DFT results

Formula; Space group; Theory; Remark; Result; experiment
Rb2PtSe2; Immm; r2SCAN+rVV10; -; conduction-band effective mass 0.66 m_e; -
K3PbCe2S6; C2/m; HSE06 hybrid DFT; -; calculated direct gap Eg^dir 0.28 eV; -
RbPrHP3O10; P-1; r2SCAN meta-GGA; -; "principal EFG component Vzz at the Rb site 4.51 ×10²¹ V/m²; asymmetry parameter of the electric field gradient at Rb 0.93; size of the Rb NMR quadrupolar coupling CQ 14.6 MHz; maximum rubidium nuclear quadrupole resonance (NQR) frequency 8.27 MHz; principal EFG component Vzz at the H site 2.29 ×10²¹ V/m²; asymmetry parameter of the electric field gradient at H 0.13"; -
MnNbS5; P21/m; r2SCAN+rVV10; -; "average Bader charge of Mn 1.33 e; average Bader charge of Nb 1.86 e; average Bader charge of S -0.64 e"; -
NiSi; C2/m; r2SCAN meta-GGA; -; "450 nm reflectance 45 %; 550 nm reflectance 47 %; 633 nm reflectance 48 %; 650 nm reflectance 48 %"; -
MnP-type PdSi; -; r2SCAN meta-GGA; -; formation enthalpy -0.51 eV atom⁻¹; formation enthalpy = -57.8 kJ/mol, or -0.3 eV/atom
ErCu(TeO3)2Cl; P21/c; r2SCAN+U; 4f levels left out; "E_above_hull 0.0 meV per atom; density ρ 5.71 g cm⁻³; M_tot (excl. 4f) 0.00 μB per formula unit"; -
Rb2AuCl; Cmcm; r2SCAN+rVV10; -; calculated smallest direct gap including spin–orbit coupling (SOC) 0.64 eV; -